DFT results

We ran r2SCAN meta-GGA on MgRuO4 (#14) and found that its shear modulus μ is 79.7 GPa, its modulus of elasticity is 203 GPa, its Poisson's coefficient ν is 0.28, its mass density is 4.90 g/cm^3, its hydrostatic bulk modulus is 146 GPa and its universal elastic anisotropy (AU) is 2.6.

When MgIr3(SO4)6 (#146) is calculated with r2SCAN meta-GGA, the avg. Bader charge (Mg) is 1.80 e, the avg. Bader charge (Ir) is 1.78 e, the avg. Bader charge (S) is 4.09 e and the avg. Bader charge (O) is -1.32 e.

When Y2Pt4Al3Sn (P-4m2) is calculated with r2SCAN meta-GGA, the Im ε_inter at ħω = 0.5 eV is 78, the Im ε_inter at ħω = 0.75 eV is 74, the Im ε_inter at ħω = 1 eV is 43, the Im ε_inter at ħω = 1.25 eV is 27, the Im ε_inter at ħω = 1.5 eV is 20 and the Im ε_inter at ħω = 2 eV is 12.

We ran r2SCAN meta-GGA on GeS (Fddd) and found that its electron effective mass m* is 0.35 mₑ.

We ran r2SCAN meta-GGA on La2Ni5C3 (#127) and found that its 5d-projected local density of states at the Fermi level per eV per lanthanum atom is 0.18, its 4f-projected local density of states at the Fermi level per eV per lanthanum atom is 0.018, its 3d-projected local density of states at the Fermi level per eV per nickel atom is 0.24 and its 2p-projected local density of states at the Fermi level per eV per carbon atom is 0.12.

When Li3Mg2UO6 (C2/m) is calculated with r²SCAN+U, the energy above hull (E_hull) is 49 meV atom⁻¹ and the mass density is 5.41 g/cm^3.

We ran r²SCAN+U+rVV10 on Mg2CoI6 (#162) and found that its ab-plane effective electron mass is 5.2 mₑ.

When Ti3NbAu2C2 (P3m1) is calculated with r2SCAN meta-GGA, the 450 nm reflectance is 48 %, the 550 nm reflectance is 48 %, the 633 nm reflectance is 49 % and the 650 nm reflectance is 51 %.

We ran r²SCAN+rVV10 shifted to the HSE06 gap on GdTbAg2Te4 (Cmm2) (remark: 4f levels left out) and found that its calculated absorption edge offset above Eg is 0.47 eV, its direct-transition absorption onset at α = 10 × 10⁴ cm⁻¹ is 2.38 eV, its 589 nm absorption coefficient due to k-conserving transitions is 3.4 per μm and its ideal solar conversion efficiency of a 0.5 micron thick PV cell without phonon-assisted absorption is 19.2 %.

When Li2SnF6 (P-31m) is calculated with r2SCAN meta-GGA, the in-plane (ab) hole effective mass is 17 mₑ and the hole effective mass along [001] is 6.9 mₑ.

When K2LaYTe4 (#10) is calculated with r²SCAN shifted to the HSE06 gap + SOC, the n(0) is 2.47, the ion-clamped dielectric constant is 6.08, the refractive index at 589 nm is 2.80, the birefringence in the long-wavelength limit is 0.169, the birefringence Δn at 589 nm is 0.320 and the direct-transition absorption onset at α = 1 × 10⁴ cm⁻¹ is 2.50 eV.

When Ba3Y2Cu2PtO10 (#12) is calculated with r2SCAN meta-GGA, the electron effective mass along a is 15 mₑ and the electron effective mass along b is 21 mₑ.